First-principles data

Compound; Space group; Theory; Result
Ba1 Cu8 P4; I4/m, no. 87; DFT (r2SCAN); "elongation of the equilibrium shape 1; flatness of the equilibrium shape 1.02; share of the equilibrium shape on its main form of face 30 %; mean surface energy of the equilibrium shape 0.86 J/m²; formation energy of a 5 nm particle -0.252 eV per atom; sphericity of the equilibrium shape 0.94"
Co5 Fe2; C2/m, no. 12; DFT (r2SCAN); "elongation of the equilibrium shape 1.01; flatness of the equilibrium shape 1.02; mean surface energy of the equilibrium shape 2.626 J/m²; formation energy of a 5 nm particle 0.119 eV per atom; sphericity of the equilibrium shape 0.94"
F1 O1 Rb3; C2/c, no. 15; DFT (r2SCAN); "elongation of the equilibrium shape 1.442; flatness of the equilibrium shape 1; share of the equilibrium shape on its main form of face 62 %; mean surface energy of the equilibrium shape 0.16 J/m²; formation energy of a 5 nm particle -1.688 eV per atom; sphericity of the equilibrium shape 0.86"
Co3 Cs1 O6; C2/m, no. 12; DFT (r2SCAN); "elongation of the equilibrium shape 1.04; flatness of the equilibrium shape 2.26; share of the equilibrium shape on its main form of face 48 %; mean surface energy of the equilibrium shape 0.618 J/m²; formation energy of a 5 nm particle -1.294 eV per atom"
B7 W1 Y3; Cmcm, no. 63; DFT (r2SCAN); "elongation of the equilibrium shape 1; flatness of the equilibrium shape 1.115; share of the equilibrium shape on its main form of face 34 %; mean surface energy of the equilibrium shape 2.13 J/m²; formation energy of a 5 nm particle -0.435 eV per atom; sphericity of the equilibrium shape 0.95"
S2 Sc4 Tl1; Cmcm, no. 63; DFT (r2SCAN); "elongation of the equilibrium shape 1.19; flatness of the equilibrium shape 1.02; share of the equilibrium shape on its main form of face 53 %; mean surface energy of the equilibrium shape 1.009 J/m²; formation energy of a 5 nm particle -1.213 eV per atom; sphericity of the equilibrium shape 0.90"
Ir1 Si1 Zr1; Pnma, no. 62; DFT (r2SCAN); "elongation of the equilibrium shape 1.02; flatness of the equilibrium shape 1.05; share of the equilibrium shape on its main form of face 29 %; mean surface energy of the equilibrium shape 2.208 J/m²; formation energy of a 5 nm particle -0.924 eV per atom; sphericity of the equilibrium shape 0.96"
Co1 Sb4 Sn1 Ti10; I422, no. 97; DFT (r2SCAN); "elongation of the equilibrium shape 1; flatness of the equilibrium shape 1.019; share of the equilibrium shape on its main form of face 31 %; mean surface energy of the equilibrium shape 1.49 J/m²; formation energy of a 5 nm particle -0.305 eV per atom; sphericity of the equilibrium shape 0.98"
Sn1 Tb5 Te4; I4/m, no. 87; r²SCAN+rVV10; "elongation of the equilibrium shape 1; flatness of the equilibrium shape 1; mean surface energy of the equilibrium shape 0.67 J/m²; formation energy of a 5 nm particle -1.329 eV per atom; sphericity of the equilibrium shape 0.83; share of the equilibrium shape on {001} 34.3 %"
Ge1 Ni1 Pd1 Pt1; Fmmm, no. 69; DFT (r2SCAN); "elongation of the equilibrium shape 1.09; flatness of the equilibrium shape 1.01; share of the equilibrium shape on its main form of face 41 %; mean surface energy of the equilibrium shape 1.581 J/m²; formation energy of a 5 nm particle -0.158 eV per atom; sphericity of the equilibrium shape 0.96"
Eu3 Ge1 O1; Imma, no. 74; DFT (r2SCAN); "elongation of the equilibrium shape 1.01; flatness of the equilibrium shape 1.03; share of the equilibrium shape on its main form of face 45 %; mean surface energy of the equilibrium shape 0.771 J/m²; formation energy of a 5 nm particle -1.504 eV per atom; sphericity of the equilibrium shape 0.96"
Sc3S2; R-3m; DFT (r2SCAN); "elongation of the equilibrium shape 1.2; flatness of the equilibrium shape 1; share of the equilibrium shape on its main form of face 100 %; mean surface energy of the equilibrium shape 0.729 J/m²; formation energy of a 5 nm particle -1.557 eV per atom; sphericity of the equilibrium shape 0.80"